Compound; Symmetry; System; Functional; Remark; Result
orthorhombic K2SnBi; Pbcm, #57; r2SCAN structure, axes c < a < b; r2SCAN+SOC + Boltzmann transport with a constant mean free path; "the same calculation in r2SCAN missed its lab check; without dispersion, so weakly bound layers or chains may lie too far apart; so anisotropic that a polycrystal's value can lie far from the mean"; 295 K Hall concentration (unsigned, from the mean Hall coefficient) 0.0318 ×10²² cm⁻³
glassy InGaZnO4; -; "O atom (bonded to 2 In and 1 Zn; 3.53 Å from the defect) at an O vacancy holding one H (charge +1; as H on metal; the missing O was bonded to 2 Ga and 1 Zn; nearest metals Ga at 1.8 Å, Zn at 2.0 Å, Ga at 2.8 Å, Zn at 3.2 Å and In at 3.3 Å)"; r2SCAN meta-GGA; "such values missed their lab check; a learned potential made the glass"; "¹⁷O QCC (C_Q) 3.63 MHz; asymmetry parameter η of the electric field gradient tensor 0.46"
gaseous AlMe2(SiCl3); -; name: dimethyl(trichlorosilyl)aluminium; PBE0-D3(BJ)//ωB97X-D3(BJ); not checked against measurements; "ionization energy without geometry relaxation 9.23 eV; IP_ad (cation rearranges during geometry optimization) 8.31 eV; VEA 0.55 eV; EA_adiab 1.18 eV; negative-ion vertical detachment energy 2.00 eV"
bare Cu(111); -; "reaction C2H3O2* → CH3* + CO2 at a full inhibitor layer of acetic acid (bound by AcOH → C2H3O2* + ½ H2; 6.7 per nm²), 1.48 nm² cell"; optB88-vdW//r2SCAN+rVV10; r2SCAN+rVV10 missed its lab check on layers' densities and losses; energy of reaction to the separated products 1.06 eV
the reaction SiH3N(CH3)2* → SiH2N(CH3)2* + H* on Si-terminated HfSi(210) (axes b < c < a); -; -; harmonic transition-state theory on RPBE//rev-vdW-DF2; -; "log10(k1/s⁻¹), forward step, T = 200 °C 12.6; log10(k1/s⁻¹), forward step, T = 300 °C 12.7; log10(k1/s⁻¹), forward step, T = 400 °C 12.8; common logarithm of the rate constant of the back reaction in s⁻¹ per site, at 300 °C and unit coverages 11.0; log10 of the reactive sticking coefficient at 300 °C -1.2"
solid Al(py)Br3; -; molecular crystal, space group P21/c, 4 formula units per primitive cell; PBE0-D4//rev-vdW-DF2; the same calculation in rev-vdW-DF2 missed its lab check on differences between like compounds; "ΔE_sub (static, no vibrations) 119.4 kJ/mol; estimated sublimation enthalpy ΔH_sub at 298 K (static ΔE_sub − 2RT) 114.4 kJ/mol; D4 dispersion correction to the static sublimation energy 92.7 kJ/mol"
GaMe3 adsorbed on amorphous SiO2 with 4.1 OH per nm²; -; coverage 0.69 per nm², intact; r2SCAN+rVV10; "one small patch, and a learned potential made the glass; the surface is metastable, as it has a lower form"; "shortest Ga_ads–O_surf bond distance 2.28 Å; largest change in d(Ga–C) from the free to the adsorbed molecule 0.019 Å"
gas-phase dissociative ionization e⁻ + Ru(CO)3(PMe3) → Ru(CO)2(PMe3)⁺ + CO + 2 e⁻; -; -; ωB97M-V//ωB97X-D3(BJ); "not checked against measurements; far from the other functionals"; thermochemical threshold at 0 K 7.83 eV
clean (0001) surface of ruthenium; -; "reaction Ru(dmbd)(CO)3 → Ru(dmbd)(CO)2* + CO* (Ru(dmbd)(CO)3 = tricarbonyl(2,3-dimethylbutadiene)ruthenium) at a full inhibitor layer of pyridine (bound by pyridine → pyridine*; 2.5 per nm²), 1.57 nm² cell"; r2SCAN+rVV10; "other bonds change too; the inhibitors move aside, over an unknown barrier"; qB(reacting C, TS) from Bader charge analysis 0.41 e
HCl adsorbed on amorphous Al2O3 with 7.2 F per nm²; -; coverage 0.90 per nm², intact; r2SCAN+rVV10; "one small patch, and a learned potential made the glass; the surface is metastable, as it has a lower form; a bond of the surface opens"; "surface deformation energy 0.58 eV; E_def(adsorbate) 0.09 eV; interaction energy between the distorted adsorbate and distorted surface -1.35 eV; non-local van der Waals contribution to the adsorption energy -0.11 eV; ZPE change on adsorption 0.06 eV; highest normal-mode wavenumber of the adsorbate in the harmonic approximation 2026 cm^-1"
cubic Ir; Fm-3m, #225; in biaxial tension in (100), equal strains in the plane, free along its normal; DFT (PBEsol); -; "true stress averaged over the two in-plane directions at ε_biax = 0.8% 5.35 GPa; true stress averaged over the two in-plane directions at ε_biax = 2% 12.6 GPa; true stress averaged over the two in-plane directions at ε_biax = 4% 22.7 GPa; true stress averaged over the two in-plane directions at ε_biax = 6% 30.3 GPa"
second transition state in the aqueous cleavage of the Si-N bond of SiF3-N(SiH3)2 (a cluster model of silicon nitride) by HF with H3PO4; -; "3 further explicit waters, etchant at 1 mol/L, its parts already together, associative path; at this point: 2 H transfers"; B3LYP-D4/C-PCM; -; "length of the Si–N bond to the leaving group 1.800 Å; magnitude of the imaginary frequency ν‡ 911 cm^-1"
isolated Zn⁰–Os⁰ atom pair; -; lowest electronic state found; scalar-relativistic r2SCAN; -; "ε_HOMO(R = 0.8 Å) -5.07 eV; ε_HOMO(R = 0.9 Å) -5.03 eV; ε_HOMO(R = 1 Å) -5.03 eV; ε_HOMO(R = 1.1 Å) -5.06 eV; ε_HOMO(R = 1.2 Å) -5.10 eV; ε_HOMO(R = 1.3 Å) -4.67 eV"
the gas-phase dissociation SbCl2(SH) → SbCl(SH) + Cl; -; -; B2GP-PLYP-D3(BJ)//ωB97X-D3(BJ); not checked against measurements; BDE(0 K) 3.31 eV
the gas-phase dissociative ionization e⁻ + InMe2(vinyl) → InMe(vinyl) + CH3⁺ + 2 e⁻; -; -; B2GP-PLYP-D3(BJ)//ωB97X-D3(BJ); not checked against measurements; thermochemical threshold at 0 K 12.43 eV
C96H54 model of a-C:H at 36 at% H; -; one HF molecule, at one cell's bottleneck, in a ring of 17 C atoms, centred 1.6 Å from the nearest atom of the undisturbed glass, closest contact F to H 1.91 Å; r2SCAN on r2SCAN+rVV10 geometries; "not checked against measurements; the glass is a bond-switching model"; "Ea for permeation (highest transition state on the easiest route through the glass vs. the free gas) 0.80 eV; diffusion barrier (highest point on the lowest-barrier path through the glass, relative to the lowest-energy site) 1.23 eV"
cubic NiAl; Pm-3m, #221; free-standing 0.74 nm thick (111) film, 9 atomic layers, both faces Al-terminated, with 7.1 Cl atoms/nm² adsorbed in an ordered layer on the top face; PBEsol on rescaled r2SCAN geometries; not checked against measurements; energy of adsorption per chlorine atom from 1/2 Cl2, negative when bound, neglecting zero-point vibrations -2.32 eV
CF2 + CH2F⁺ product channel in the gas-phase dissociation of CH2FCF2⁺; -; parent molecule: 1,1,2-trifluoroethyl radical; ωB97M-V//ωB97X-D3(BJ); not checked against measurements; fragmentation energy at 0 K 3.09 eV
bixbyite In2O3; Ia-3; Mg on In's site next to a vacancy of In, charge -1, spin 1/2, on the In site with 6 O at a mean 2.18 Å and the In site with 6 O at a mean 2.19 Å, about C1 symmetry, nucleus: O with 4 In at 2.16 to 2.26 Å, 3.61 Å from the atom with the most spin; HSE06 hybrid DFT; -; integrated p spin density inside the atomic PAW sphere 0.014 electrons
gaseous ZnCl(NMe2); -; name: chloro(dimethylamido)zinc; ωB97X-D3(BJ); -; "Hirshfeld charge on Zn 0.56 e; Hirshfeld charge on Cl -0.31 e; partial charge of the N(CH₃)₂ ligand by Hirshfeld partitioning -0.25 e"
otherwise H-covered Ge(110); -; reaction GeH3C4H9(g) → GeH2C4H9* + H* (dissociative adsorption) at two bonded surface atoms (bare Ge and bare Ge), 1.36 nm² cell; HSE06-D3(BJ)//r2SCAN+rVV10; not checked against measurements; "energy of adsorption before reaction, with negative values for bound states -0.76 eV; reaction energy relative to the separated reactants -2.09 eV"
gas-phase dissociative electron attachment e⁻ + GeCl3(NMe2) → GeCl3 + NMe2⁻; -; -; B2GP-PLYP-D3(BJ)//ωB97X-D3(BJ); not checked against measurements; thermochemical threshold at 0 K 2.69 eV
amorphous oxide of In and Ga in the atomic ratio 1:5; -; "Ga atom (bonded to 4 O; 3.36 Å from the defect) at an O vacancy holding one H (charge +1; as H on metal; the missing O was bonded to 3 Ga; nearest metals Ga at 1.9 Å, Ga at 2.1 Å, Ga at 2.3 Å, In at 3.0 Å and Ga at 3.4 Å)"; LAK on r2SCAN geometries; "such values missed their lab check; a learned potential made the glass"; ⁷¹Ga quadrupole coupling constant (C_Q) 19.9 MHz
N at the coincidence interface of Rh(111) with N-terminated TiN(111); -; one solute atom per 1.00 nm², matched at 16:13 surface cells, rotated by 13.9°, TiN strained by -0.4% and -0.4%; r2SCAN meta-GGA; "this method missed its lab check; an idealized interface, with no sites tried inside the TiN; the host has moments that may be an artifact"; "Rice-Wang strengthening energy per solute atom (positive = strengthening, negative = embrittling), solute remaining on the Rh surface -1.79 eV; change in work of separation per unit area (solute on the Rh fracture surface) -0.29 J m⁻²"
an isolated pair of neutral He and Ni atoms; -; lowest electronic state found, spin-unrestricted; scalar-relativistic r2SCAN; -; "expectation value of the S² operator with the atoms 2 Å apart 2.01; expectation value of the S² operator with the atoms 2.2 Å apart 2.01; expectation value of the S² operator with the atoms 2.4 Å apart 2.01; expectation value of the S² operator with the atoms 2.6 Å apart 2.01; expectation value of the S² operator with the atoms 2.8 Å apart 2.01"
palladium cluster (n = 3) on a graphene support; -; lowest form found, unreacted with the surface; r2SCAN+rVV10; this method missed its lab check; "per-atom dissociation energy of the supported cluster into isolated adatoms 0.49 eV; E_detach (one atom to an isolated adatom) 0.87 eV; average binding energy per atom of the supported cluster, free-atom reference (positive = bound) 2.00 eV"
free-standing 2H-MoSe2 monolayer with an adsorbed Si atom; -; -; r2SCAN+rVV10+SOC; "the same atoms are lower as another defect; such values missed their lab check"; "charge-state transition level (+/0) referenced to the VBM 0.64 eV; charge-state transition level (+/0) under the CBM 0.82 eV; vacuum-referenced (+1/0) charge transition level -4.84 eV; charge-state transition level (0/−) referenced to the VBM 1.85 eV; charge-state transition level (0/−) under the CBM -0.38 eV; vacuum-referenced (0/-1) charge transition level -3.63 eV"
clean (0001) surface of cobalt; -; "reaction [C2H3O2]* + MoO2Cl2 → Cl* + [C2H3O2]MoO2Cl* at a full inhibitor layer of acetic acid (bound by AcOH → C2H3O2* + ½ H2; 6.8 per nm²), less one molecule per cell,, 1.47 nm² cell, gas at 10 Pa"; transition-state theory on optB88-vdW//r2SCAN+rVV10; "not checked against measurements; a lower path may exist; from a constrained structure, not a true saddle; the top may be a constrained point on the way into the layer; with estimated vibrations"; decadic logarithm of the rate coefficient in s⁻¹ for reaction out of the adsorbed state at 400 °C 8.4
amorphous oxide of In and Zn in the atomic ratio 1:1; -; "Zn atom (with a share of the trapped electrons; neighbours O at 1.97, 2.03 and 2.11 Å; nearest metal In at 2.73 Å; 2.41 Å from the defect) at interstitial H (charge -1; as a hydroxyl; nearest metals Zn at 2.4 Å, Zn at 2.5 Å, In at 2.5 Å, In at 2.6 Å and In at 2.7 Å)"; r2SCAN meta-GGA; "not checked against measurements; a learned potential made the glass; it may ionize in a larger cell; metals trap two of the electrons, and in HSE06 such forms are almost never as stable as charge +1; includes a lasting rearrangement of the glass; without the cell's charged background, about 0.2 eV higher per unit of positive charge; with the core hole its sign may differ"; "initial-state chemical shift of the Zn 1s binding energy from its mean in the defect-free film 0.62 eV; initial-state ΔBE(Zn 1s) vs. the same atom without the defect 0.78 eV"
a-Si3N4 with 4.3 NH2/nm² and 4.3 NH/nm²; -; "reaction N-H* + MoCl5 → N-MoCl4* + HCl at a full inhibitor layer of butanoic acid (bound by nPrCOOH + NH2* → C4H7O2* + NH3; 4.3 per nm²), less one molecule per cell,, 1.16 nm² cell"; r2SCAN+rVV10; "not checked against measurements; its edge-sharing tetrahedra may be unusually reactive; one patch of a glass that a learned potential made; the separated products may be too high; the slab has a lower form"; overall reaction energy, separated reactants to separated products 0.85 eV
cubic Rh; Fm-3m, #225; Ir on Rh's site at the 1/2⟨110⟩ 60° dislocation, Burgers vector 1/2⟨110⟩, line along ⟨110⟩, glide plane (111), one defect per 8.0 Å of line; DFT (PBEsol); -; "nearest-neighbor distance of Ir in the bulk 2.67 Å; net charge on the iridium atom from Löwdin population analysis, in the bulk 0.24 e"
Ru monomer on W(110) with a quarter of the first-layer atoms replaced by Ni; -; -; RPBE; "the same calculation in r2SCAN+rVV10 missed its lab check on metal adatoms; the added element's arrangement is assumed"; Eb of the adatom relative to the free atom (negative = bound) -6.149 eV